Crystal & Space group & Functional & Enthalpy of formation [eV atom⁻¹] \\
\hline
CoAuSi2 & Pmn2_1 & PBE & -0.13 \\
Sn3PbSeS3 & P4/mmm & vdW-DF2 & -0.68 \\